| crystal | case | method | remark | direct multiphonon capture cross-section at 300 K (hole capture at charge 0) [cm²] |
|---|---|---|---|---|
| baddeleyite-type HfO2 | Cr at the Hf position (CrHf), total magnetic moment 1 μB for q = +1 and 2 μB for q = 0 | r2SCAN + one-dimensional multiphonon theory with HSE06 coupling | the host also self-traps holes; from an extrapolated curve; such values missed their lab check badly, and real capture can be far faster | 3.1e-16 |